First-principles data

## gaseous RuCl2Br2⁺, cation of: dibromodichlororuthenium
ωB97M-V//ωB97X-D3(BJ) results
ground-state spin multiplicity (2S + 1): 2

## gaseous Zr(NEtMe)2⁻, anion of: bis(ethylmethylamido)zirconium
ωB97M-V//ωB97X-D3(BJ) results
ground-state spin multiplicity (2S + 1): 2

## gaseous Mo(EtCp)(CO)(NO)⁻, anion of: carbonyl(ethylcyclopentadienyl)(nitrosyl)molybdenum
ωB97M-V//ωB97X-D3(BJ) results
ground-state spin multiplicity (2S + 1): 2

## gaseous Re(CO)5
ωB97M-V//PBE0-D3(BJ) results
ground-state multiplicity: 2

## gaseous NiCl2(py)⁻, anion of: dichloro(pyridine)nickel
ωB97M-V//ωB97X-D3(BJ) results
ground-state spin multiplicity (2S + 1): 2

## gaseous AlH2(PH3)⁻, anion of: dihydrido(phosphine)aluminium
ωB97M-V//ωB97X-D3(BJ) results
ground-state spin multiplicity (2S + 1): 1

## gaseous MoHF2⁺, cation of: difluorohydridomolybdenum
ωB97M-V//ωB97X-D3(BJ) results
ground-state spin multiplicity (2S + 1): 3

## gaseous TiClBr2⁺, cation of: dibromochlorotitanium
ωB97M-V//ωB97X-D3(BJ) results
ground-state spin multiplicity (2S + 1): 1

## gaseous Mo(CO)4(OH2)⁺, cation of: aquatetracarbonylmolybdenum
ωB97M-V//ωB97X-D3(BJ) results
ground-state spin multiplicity (2S + 1): 2

## gaseous MnO(OH)2, name: dihydroxooxomanganese
ωB97M-V//ωB97X-D3(BJ) results
ground-state spin multiplicity (2S + 1): 4

## gaseous IrO2Cl2, name: dichlorodioxoiridium
ωB97M-V//ωB97X-D3(BJ) results
ground-state spin multiplicity (2S + 1): 2

## gaseous ReCl4
ωB97M-V//PBE0-D3(BJ) results
remark: a ground state's spin is unsure
ground-state multiplicity: 4

## gaseous ZrF(OH), name: fluoro(hydroxo)zirconium
ωB97M-V//ωB97X-D3(BJ) results
remark: a ground state's spin is unsure
ground-state spin multiplicity (2S + 1): 3

## gaseous ReF3
ωB97M-V//PBE0-D3(BJ) results
ground-state multiplicity: 3

## gaseous Zn(dmae)⁺, cation of: (2-dimethylaminoethoxo)zinc
ωB97M-V//ωB97X-D3(BJ) results
remark: the ion is at best metastable
ground-state spin multiplicity (2S + 1): 1

## gaseous LuCl2⁻, anion of: lutetium dichloride
ωB97M-V//ωB97X-D3(BJ) results
ground-state spin multiplicity (2S + 1): 1

## gaseous Mo(OH)⁺, cation of: hydroxomolybdenum
ωB97M-V//ωB97X-D3(BJ) results
ground-state spin multiplicity (2S + 1): 5

## gaseous OCH2CF3⁻, anion of: 2,2,2-trifluoroethoxyl radical
ωB97M-V//ωB97X-D3(BJ) results
ground-state spin multiplicity (2S + 1): 1

## gaseous Co(SiH3)Cp
ωB97M-V//ωB97X-D3(BJ) results
spin multiplicity of the ground state: 4

## gaseous AlH2(NMe3)⁺, cation of: dihydrido(trimethylamine)aluminium
ωB97M-V//ωB97X-D3(BJ) results
ground-state spin multiplicity (2S + 1): 1

## gaseous Fe(dmap)2, dmap: 1-dimethylamino-2-propoxo
ωB97M-V//PBE0-D3(BJ) results
remark: a ground state's spin is unsure
ground-state multiplicity: 5

## gaseous Cu(NH2)(acac)⁺, cation of: (acetylacetonato)(amido)copper
ωB97M-V//ωB97X-D3(BJ) results
remark: a ground state's spin is unsure; spin-contaminated
ground-state spin multiplicity (2S + 1): 1

## gaseous ScMe, name: methylscandium
ωB97M-V//ωB97X-D3(BJ) results
remark: spin-contaminated
ground-state spin multiplicity (2S + 1): 1

## gaseous PtCl2, name: platinum dichloride
ωB97M-V//ωB97X-D3(BJ) results
ground-state spin multiplicity (2S + 1): 3